[ωB97X-D3(BJ)] reaction of WF6 with HBr to form WBrF5 and HF in the gas phase: W-Br distance (new bond in the first product) = 2.41 Å, W-Br Mayer bond order (new bond in the first product) = 1.20, Hirshfeld charge on the W in the first product = 0.89 e, H-F distance (new bond in the second product) = 0.93 Å, H-F Mayer bond order (new bond in the second product) = 0.97